Computed values

At the DFT-PBEsol level, SrPt2Zn3 (space group P6/mmm) shows a lowest Γ-point phonon frequency excluding acoustic modes (imaginary reported as negative) of 85.56 1/cm, a basal-plane resistivity due to electron-phonon scattering at 300 K of 17.70 micro-ohm cm, a phonon-limited electrical resistivity ρ$_{c}$ at 300 K of 5.926 micro-ohm cm, a λ$_{ep}$ of 0.374 and an electronic MFP λ$_{e}$ (T = 300 K) of 10.61 nm.
According to DFT-PBEsol, NaSrP (space group P4/nmm) has a lowest Γ-point phonon frequency excluding acoustic modes (imaginary reported as negative) of 61.22 1/cm.
At the r2SCAN+rVV10 level, Hf$_{2}$S$_{2}$SeTe (space group P3m1) shows a lowest Γ-point phonon frequency excluding acoustic modes (imaginary reported as negative) of 21.25 1/cm.
At the DFT-r2SCAN level, H$_{4}$PbNCl$_{3}$ (space group R3) (shear strain of +1.12% between the [1-100] and [0001] directions) shows a lowest Γ-point phonon frequency excluding acoustic modes (imaginary reported as negative) of 59.46 1/cm, an orientationally averaged electronic relative permittivity ε$_{r}$,∞ of 3.275 and a long-wavelength refractive index n$_{∞}$ averaged over polarisation directions of 1.810.